| Crystal | Space group | Case | Theory | Remark | Result | lab value |
|---|---|---|---|---|---|---|
| O₆PbSr₂Ti | Amm2 | at 12 GPa | DFT (PBE) | - | unit cell dimension a 7.969 angstrom; length of lattice vector b 5.734 angstrom; lattice parameter c 5.725 angstrom; calculated density 6.682 g/cm^3; nearest-neighbor distance averaged over all atoms 2.064 angstrom; shortest Sr nearest-neighbour distance 2.620 angstrom | - |
| PbS₂Sn | Pmc2₁ | - | DFT (PBEsol) | doubtful: it includes the strain energy of another functional's geometry | total-energy difference E − E_Cm -7.36 meV atom⁻¹ | - |
| InLiO | P4/mmm | +4.5% biaxial strain in the (110) plane | rSCAN | - | V/N 13.8 A^3/atom | - |
| Pb₃STe₂ | I4/mmm | +2.4% uniaxial strain along [001] | DFT (PBE) | - | strain energy per atom 5.463 meV atom⁻¹; uniaxial stress σ (positive in tension) 2.057 GPa | - |
| purple plague (Al₂Au) | - | at 6 GPa | DFT (PBE) | - | computed energy gap 0.00 eV | Al2Au (Fm-3m) at ambient pressure: band gap = 0 eV (a metal, no gap) |
| tetragonal InTe | - | - | PET-OMAD-S (machine-learned potential) | without LO-TO splitting | ω_max(Γ) 182 cm^-1 | - |
| Ge₂Sb₂Se₅ | Cm | - | rev-vdW-DF2 | - | computed energy gap 0.00 eV | - |
| Al₈CuRh₂Ta | Cmmm | - | DFT (PBE) | - | electronic DOS in a window of about ±0.4 eV centered on the Fermi energy 0.405 states/eV per atom | - |